{"compound": "Sr2SnS3F2", "space_group": "Pnma", "method": "optB88-vdW", "formation energy [eV/atom]": -2.4}
{"compound": "bcc Fe", "space_group": "No. 229", "method": "LDA", "isotropic shear modulus [GPa]": 119, "isotropic Young's modulus [GPa]": 308, "isotropic Poisson's ratio": 0.296, "elastic constant C11 [GPa]": 360, "elastic constant C12 [GPa]": 198, "elastic constant C13 [GPa]": 198, "measured": "shear modulus = 82 GPa (polycrystal, electrolytic), Young's modulus = 211.4 GPa (293 K, soft), Poisson's ratio = 0.28 (welded), C11 = 228 GPa (single crystal, 298 K, adiabatic), C12 = 134.7 GPa (bcc, single crystal, 298 K)"}